[r²SCAN+rVV10] amorphous CaMgSi2O6, reaction Ca-O + H2 → Ca-H + H-O of one molecule with one Ca-O bond, at one 2.47 Å bond picked as typical, with the attacked Ca bonded to 5 O, and the leaving O to 1 Si, 2 Mg and 1 Ca at angles of 92°, 97° and 117° to the bond, at the transition state (remark: a learned potential made the glass; other bonds change too): distance from the attacked Ca to the leaving O = 3.77 Å, distance from the attacked Ca to the molecule's attacking H = 2.06 Å, distance from the molecule's attacking H to the transferred H = 2.81 Å, distance from the leaving O to the transferred H = 0.98 Å